First-principles data

According to r²SCAN + Boltzmann transport with a constant mean free path, Al12W in Im-3 (relaxed using the r2SCAN functional) (remark: this method missed its lab check) has a 295 K ordinary Hall coeff. (low field, − for electrons, + for holes) of -5.92 ×10⁻¹⁰ m³/C.
At the r²SCAN with a full core hole level, an O atom (neighbours Zn at 1.94 Å (which has 4 O), Zn at 1.96 Å (4 O), In at 2.00 Å (4 O); 3.72 Å from the defect) at an O vacancy (charge 0; the missing O was bonded to 1 In, 1 Ga and 1 Zn; nearest metals Zn at 1.7 Å, In at 1.7 Å, Ga at 2.8 Å, In at 3.1 Å and Ga at 3.3 Å) in low-density amorphous structure of InGaZnO4 at 5.24 grams per cubic centimetre (1 eV broadening applied, energy calibrant: measured ZnO peak) (remark: not checked against measurements; a learned potential made the glass) shows an O K-edge absorption intensity at the top of peak 1 of 2 (as a cross section) of 1.06 Mb and a σ_peak (O K-edge, 2nd of 2 peaks) of 0.40 Mb.
According to optB88-vdW//rev-vdW-DF2, the reaction Cu(vtms)* → Cu* + vtms* on Al-terminated θ-CuAl2(001) (vtms: vinyltrimethylsilane, SiC5H12) (remark: the same calculation in rev-vdW-DF2 missed its lab check; the saddle has no imaginary mode on a rigid slab; the surface itself rearranges) has a barrier height from the adsorbed reactant to the transition state of 0.18 eV.
At the r2SCAN meta-GGA level, a Zn atom (bonded to 4 O at 1.96 to 2.04 Å) in a-InGaZnO (In:Ga:Zn = 1:1:2) (defect-free, melt-quenched sample 1) (remark: such values missed their lab check; a learned potential made the glass) shows a nuclear quadrupole coupling constant C_Q of ⁶⁷Zn of 9.5 MHz and an electric field gradient asymmetry parameter of 0.52.
According to r²SCAN ΔSCF, an O atom (neighbours Ga at 1.81 Å (which has 4 O), In at 2.11 Å (5 O), In at 2.34 Å (5 O); 2.06 Å from the defect) at an O vacancy (charge +2; the missing O was bonded to 1 In, 1 Ga and 1 Zn; nearest metals Zn at 1.7 Å, Ga at 2.0 Å, In at 2.3 Å, Ga at 2.6 Å and Ga at 2.8 Å) in a-InGaZnO (In:Ga:Zn = 1:3:2) (remark: not checked against measurements; a learned potential made the glass; without the cell's charged background, about 0.2 eV higher per unit of positive charge) has an O 1s core-level shift (CLS) from the mean O binding energy in the pristine film of 0.39 eV.
At the RPBE//rev-vdW-DF2 level, the reaction Ru(Me-amd)2(CO)2* + O* → Ru(CH3NC(CH3)NCH2)(Me-amd)(CO)2* + OH* on Ru(10-15) (Me-amd: N,N'-dimethylacetamidinate) shows an E_TS − E_IS, with the reactants adsorbed separately as the initial state of 1.99 eV.
At the DD-PBE0 on HSE06 geometries level, Mn on Zn's site in wurtzite ZnO in P63mc (charge +2, spin 3/2, about Cs symmetry, nucleus: Mn with 4 O at 1.77 to 1.82 Å, part of the defect and with the most spin) shows an integrated spin magnetization in the atom's Voronoi volume of 2.842 electrons.
At the PBE0-D3(BJ)//ωB97X-D3(BJ) level, ion-pair production in the gas phase (e + MgI2 → MgI⁺ + I⁻ + e) (remark: not checked against measurements) shows a thermochemical reaction threshold ΔE(0 K) of 7.86 eV.
At the r²SCAN-D4//ωB97X-D3(BJ) level, the gas-phase ion-pair formation e⁻ + Zn(tBu)2 → Zn(tBu)⁻ + tBu⁺ + e⁻ (remark: not checked against measurements) shows a thermochemical reaction threshold ΔE(0 K) of 8.08 eV.
According to r²SCAN+rVV10, P42/nmc tetragonal ZrO2, Ba on 3.12% of cation sites, compensating O vacancies on 1.56% of O sites (epitaxial constraint: polar phase (111), biaxial strain 0%, orientation of lowest energy for this phase, 1 SQS, Zr31BaO63) has a volume/cation of 34.10 Å^3 and a (σ_xx + σ_yy)/2 with z along the plane normal, tensile positive of 0.7 GPa.
At the HSE06 hybrid DFT level, Y substituting for Si in alpha-quartz O2Si in P3221 (net spin moment: 2 μB for charge +1, 1 μB for charge 0) (remark: it has rearranged away from the named sites; the same atoms are lower as another defect) shows a configuration-coordinate difference ΔQ between the q = +1 and q = 0 equilibrium geometries of 6.46 amu^½ Å and a largest single-atom relaxation between charge states +1 and 0 of 0.51 Å.
According to HISS, complex of one oxygen vacancy and 2 hydrogen atoms near the a-HfO2/a-InGaZn4O7 interface (d_int = 0.9 Å (in a-InGaZn4O7, from interface #2)) (remark: one site in one model; the passivant doesn't stay bonded at the defect; a nearby site is lower; a lower state of another sort isn't counted; includes a wider rearrangement of the stack; the same calculation in HSE06 missed its lab check) has a (+4/+2) charge transition level above the VBM of amorphous InGaZn4O7 of 1.70 eV.
At the r²SCAN+rVV10 level, HfCl4 adsorbed on a full inhibitor layer of acetic acid (bound by AcOH → C2H3O2* + ½ H2; 7.2 per nm²), less one molecule per cell, on pristine Pt(111) (slab cell with a surface area of 1.67 nm²) (remark: not checked against measurements) shows a molecular E_ads, negative for exothermic adsorption of -1.20 eV.
At the CCSD(T)//ωB97X-D3(BJ) level, the process e⁻ + (CF3)2CHOH → CF3CHOH + CF3⁻ (dissociative attachment, gas phase) (parent molecule: hexafluoroisopropanol) (remark: not checked against measurements) shows a thermochemical reaction threshold ΔE(0 K) of 2.12 eV.
At the r²SCAN+rVV10 level, a Sn atom (bonded to 4 Cl, and to N of the surface) of intact adsorbed SnCl4 on β-Si3N4 (0001) facet functionalized with NH2 at 6.0/nm² and NH at 6.0/nm² (adsorbed at a surface density of 0.67 × 10¹⁴ per cm²) shows a minimum Sn–Cl bond length of 2.35 Å, a longest Sn–Cl bond length of 2.42 Å, a bond length between adsorbate Sn and surface N of 2.15 Å and a perpendicular height above the outermost heavy atom of the adsorbate-free substrate of 2.1 Å.
At the B3LYP-D4/C-PCM with no outer waters level, [Fe(CH3O3S)(H2O)5]²⁺(aq) (octahedral, sextet, ligand bound by 1 sulfuryl O; ligand, in any protonation state: methanesulfonate) shows an O–H bond length for the most positively charged H of 0.974 Å, a ZPE of 462.2 kJ mol⁻¹ and a number of atoms coordinated to Fe of 6.
According to HSE06 (relaxed in HSE06), amorphous indium zinc oxide (In:Zn = 1:3 in atomic ratio) with interstitial oxygen (at a site where it rests at charge 0 as a peroxide ion, with O bonded to Zn at 2.12 Å, In at 2.16 Å, and O bonded to Zn at 1.99 Å, Zn at 2.04 Å, Zn at 2.13 Å) (remark: a learned potential made the glass; not checked against measurements, and a related check on crystals missed; one site in one model) has an effective correlation energy U_eff of -0.48 eV.
At the LAK on r²SCAN geometries level, an O atom (bonded to 1 In and 2 Zn; 3.46 Å from the defect) at an O vacancy (charge 0; the missing O was bonded to 1 Ga and 2 Zn; nearest metals Ga at 1.6 Å, Zn at 1.7 Å, Zn at 1.7 Å, Zn at 3.0 Å and Zn at 3.2 Å) in amorphous In-Ga-Zn oxide (In:Ga:Zn = 5:1:3) (remark: such values missed their lab check; a learned potential made the glass) shows a ¹⁷O quadrupole coupling C_Q (eQV_zz/h) of -1.86 MHz.
According to B2GP-PLYP-D3(BJ)//ωB97X-D3(BJ), the gas-phase dissociative ionization e⁻ + SnH2(iPr) → SnH(iPr)⁺ + H + 2 e⁻ (remark: not checked against measurements) has a thermochemical reaction threshold ΔE(0 K) of 9.50 eV.
According to HSE06 hybrid DFT, Co substituting for Al in Al3N4Y in Cm (chemically ordered alloy, 2a site, 4 N neighbors, mean bond length 1.96 Å) (remark: less sure for a partly filled d or f shell; a charge may not be stable; the host's gap may be too narrow; this method missed its lab check) has a (2+/1+) CTL above the VBM of 0.25 eV, a (2+/1+) CTL below the CBM of 3.49 eV, a (1+/0) CTL above the VBM of 0.29 eV, a (1+/0) CTL below the CBM of 3.45 eV, a (1-/3-) CTL above the VBM of 3.74 eV and a (1-/3-) CTL below the CBM of 0.00 eV.
At the a collision-limit estimate on PBE0-D3(BJ) level, the gas-phase reaction SnCl3(iPr-amd) → SnCl3 + iPr-amd (iPr-amd: N,N'-diisopropylacetamidinato) (remark: not checked against measurements) shows an upper bound on log10(k∞/s⁻¹) at 200 °C of -14.1, an upper bound on log10(k∞/s⁻¹) at 300 °C of -8.0 and an upper bound on log10(k∞/s⁻¹) at 400 °C of -3.7.
According to PBE0-D3(BJ)//ωB97X-D3(BJ), the unimolecular gas-phase decomposition of HfCl2(NH2) to HfCl2 + NH2 (remark: not checked against measurements) has a D_0 of 4.57 eV.
According to DFT (PBEsol), AlBW in Cmcm (remark: not checked against measurements) has an areal ballistic conductance for transport normal to the (001) plane of 0.330 ×10¹⁵ S/m², an areal ballistic conductance for transport normal to the (100) plane of 0.458 ×10¹⁵ S/m², an areal ballistic conductance for transport normal to the (010) plane of 0.203 ×10¹⁵ S/m², an areal ballistic conductance for transport normal to the (110) plane of 0.449 ×10¹⁵ S/m², an areal ballistic conductance for transport normal to the (101) plane of 0.397 ×10¹⁵ S/m² and an areal ballistic conductance for transport normal to the (011) plane of 0.325 ×10¹⁵ S/m².
According to HSE06 hybrid DFT, In adatom on free-standing monolayer 2H-MoTe2 (remark: the spin is unsure; may be a broken-symmetry spin state; such sites, shapes and spins missed their lab check) has a net spin magnetic moment (q = -1) of 0.0 μB.